Calculations on the cubic Al₃Ti(111) surface (11.4 Å film) with MS-PBEl (remark: doubtful: it includes the strain energy of another functional's geometry) yield a surface energy σ of 0.98 J/m^2.